Computed values

| Crystal | Case | Method | Remark | Result |
|---|---|---|---|---|
| bare TiO₂ anatase (001) | etch step *TiF2 + HF(g) → *TiF2-F + H (on 1 F) (HF splitting its H-F bond; once the site has reacted with 2 HF), periodic surface cell, 1.28 nm² in area | r2SCAN+rVV10 | other bonds change too; the product isn't quite the equation's; the surface is metastable, as it has a lower form | zero-point correction to ΔE_r, infinitely separated reactants to product 0.07 eV |
| H/Si₀.₅Ge₀.₅(100)-(2×1) at a coverage of one H on each dimer atom | etch step (*Si)GeF3 + HF(g) + H2O(g) → *SiH + GeF4(g) + H2O(g) (HF breaking the last Ge-Si back bond, with H2O as the proton's relay; once the site has reacted with 2 HF), Ge site, reactant r(Ge-F) = 1.73, 1.75, 1.75 Å and r(Ge-Si) = 2.39 Å, rupture of the 2.39 Å bond, A_cell = 1.22 nm² | r2SCAN+rVV10 | may include the relief of strain in an etched pit; one random arrangement of the alloy | ΔE_ZPE (separated reactants → separated products) 0.00 eV |